DFT results

We ran HSE06 on a threefold-coordinated Si with two C and one O neighbours near the SiO2/3C-SiC(001) interface (0.8 Å into the 3C-SiC from interface 1, total charge +1, reaction: Si-H + H in a bond of the channel → bare Si + H2) (remark: one path at one site in one model; the bonds that change differ from those named; an end point may not be fully relaxed; this method missed its lab check) and found that its energy of the initial state relative to the neutral dangling bond alone, H2 in the gas and a hole at the valence edge of 3C-SiC is -1.85 eV and its energy of the final state relative to the neutral dangling bond alone, H2 in the gas and a hole at the valence edge of 3C-SiC is -1.65 eV.